Co$_{21}$Cu$_{6}$Al$_{23}$Si$_{4}$ (P-43m, No. 215) | r2SCAN | calculated energy band gap: 0.0 eV
Ti$_{2}$Ni$_{2}$Pt (I4/mmm, No. 139) | r2SCAN | calculated energy band gap: 0.0 eV
Cu2ZnSiSeS3 (Cm) | HSE06 | calculated energy band gap: 2.3 eV
CrIr3 (P63/mmc) | r2SCAN | calculated energy band gap: 0.0 eV
Ba$_{6}$Sc$_{2}$Te$_{3}$O$_{18}$ (Immm, No. 71) | HSE06 | calculated energy band gap: 5.0 eV
Li$_{29}$MgZnO(CN$_{2}$)$_{15}$(NH$_{2}$) (Cm, No. 8) | an optimally tuned hybrid with spin-orbit coupling | calculated energy band gap: 6.8 eV
BiOF (Pbcm, No. 57) | HSE06 | calculated energy band gap: 4.5 eV [expt.: BiOF (matlockite (PbFCl) type, P4/nmm): band gap = 3.6 eV]
InClF2 (Imma) | G0W0 with spin-orbit coupling | calculated energy band gap: 4.7 eV